First-principles data

(XeF2)(IF5) (I4/m, tetragonal) | r²SCAN+rVV10 | Pugh ratio (K/G) 1.81 | longitudinal sound velocity 2.65 km/s | transverse elastic wave velocity vt 1.50 km/s | average speed of sound 1.67 km/s | Debye temperature TD 195 K | theoretical minimum κL 0.49 W/mK
LaBiSb2 (P4/mmm, tetragonal) | r²SCAN+rVV10 (remark: metallic, and in good metals electrons carry most of the heat) | Pugh ratio (K/G) 4.37 | longitudinal sound velocity 3.08 km/s | transverse elastic wave velocity vt 1.29 km/s | average speed of sound 1.46 km/s | Debye temperature TD 141 K | theoretical minimum κL 0.33 W/mK